Computed values

1. triclinic Hf2NbV5S12 (P1), +3.6% (001) biaxial strain, out-of-plane dimension fixed: HSE06 calculated smallest direct gap 1.426 eV, energy relative to the unstrained cell 18.12 meV/atom, mean in-plane stress, positive in tension 3.603 GPa
2. orthorhombic SrO3 (Aea2): optB88-vdW calculated smallest direct gap 2.014 eV
3. Li2MgCdAs2 (P-4m2): PBEsol calculated smallest direct gap 0.773 eV
4. LaIBr2 (Cmc21), +2% uniaxial strain along [100], other dimensions held: HISS calculated smallest direct gap 4.154 eV
5. trigonal HfTi3Si2C6 (P3m1), +1.5% (0001) biaxial strain, out-of-plane dimension fixed: r2SCAN-L calculated smallest direct gap 1.066 eV
6. orthorhombic ZnBiI (Cmcm), +0.8% uniaxial strain parallel to [001]: HSE06+D3(BJ) calculated smallest direct gap 0.485 eV
7. KRhS2 (P-3m1): rev-vdW-DF2 calculated smallest direct gap 1.172 eV
8. MgCO3 (P321), +2% uniaxial strain along [0001], other dimensions held: B1WC calculated smallest direct gap 6.896 eV
9. monoclinic Ga4N3P (Cm): HSE06 calculated smallest direct gap 0.528 eV
10. tetragonal ordered PbSe0.8Te0.2 (I4/mmm): HSE06 calculated smallest direct gap 0.667 eV, hole mass (harmonic mean over directions) 0.153 m_e
11. rhombohedral BaSrBiBr (R-3m): HSE06 calculated smallest direct gap 2.273 eV
12. rhombohedral SrTiBr6 (R-3m): WC calculated smallest direct gap 1.591 eV